DFT results

Compound  Space group  System  Functional  Surface oxygen vacancy formation energy [eV]
Na13 Nb4 O17  P-1  element: O, face: (1 1 1)  r²SCAN  -0.23